Simulation summary

Task: estimate the DFT (PBE) result for titanium incorporated on the niobium sublattice (3-fold site) in triclinic KLiNb2O6 in P1 (substituted fraction x = 1/6).
Answer: lattice constant b 5.340 angstrom, average bond length at the dopant site (3 nearest neighbors) 1.863 angstrom and atomic volume change ΔΩ/Ω_0 -0.711 %

Task: estimate the DFT (PBEsol) result for antimony incorporated on the germanium sublattice (site 2 of 4) in monoclinic Ge2SiN4 in Pm (substituted fraction x = 1/8).
Answer: lattice constant b 3.076 angstrom, cell length c 7.961 angstrom and average bond length at the dopant site (4 nearest neighbors) 2.034 angstrom

Q: What does DFT (PBE) give for bismuth incorporated on the cadmium sublattice (site 2 of 2) in monoclinic cadmium telluride in C2 (-1.5% biaxial strain in the (10-10) plane, 1/12 doping)?
A: The lattice constant b is 4.535 angstrom, the cell length c is 10.28 angstrom and the average bond length at the dopant site (4 nearest neighbors) is 3.136 angstrom.

Task: estimate the DFT (PBEsol) result for orthorhombic PdSeS in Pca2_1 (remark: doubtful).
Answer: lattice constant b 7.542 angstrom

Q: What does DFT (PBEsol) give for selenium incorporated on the arsenic sublattice (site 1 of 4) in monoclinic GaAlAs2 in Cm (biaxial strain: -0.8%, strain plane: (100) ({0001} in the hexagonal basis), Se doping level: 25%)?
A: The lattice constant b is 3.983 angstrom, the cell length c is 6.884 angstrom, the average bond length at the dopant site (4 nearest neighbors) is 2.533 angstrom and the atomic volume change ΔΩ/Ω_0 is 2.336 %.

Task: estimate the DFT (PBEsol) result for a freestanding sheet of WTiTe4.
Answer: lattice constant b 6.261 angstrom, mean nearest-neighbour (NN) spacing 2.725 angstrom, thickness excluding van der Waals radii 3.773 angstrom and average nearest-neighbor distance around Te (CN = 3) 2.743 angstrom

Q: What does r2SCAN meta-GGA give for Si6C5Sn in Pmm2?
A: The lattice constant b is 10.38 angstrom, the cell length c is 4.549 angstrom, the D_calc is 3.957 g/cm3, the mean nearest-neighbour (NN) spacing is 1.960 angstrom and the average nearest-neighbor distance around Sn (CN = 4) is 2.568 angstrom.

Q: What does r2SCAN meta-GGA give for carbon incorporated on the nitrogen sublattice in orthorhombic sodium nitrite in Imm2 (dopant: C, 25%)?
A: The lattice constant b is 5.384 angstrom, the cell length c is 5.543 angstrom, the average bond length at the dopant site (2 nearest neighbors) is 1.244 angstrom and the atomic volume change ΔΩ/Ω_0 is 1.081 %.

Task: estimate the DFT (PBE) result for monoclinic InCu3O2 in P2 (remark: doubtful).
Answer: lattice constant b 4.356 angstrom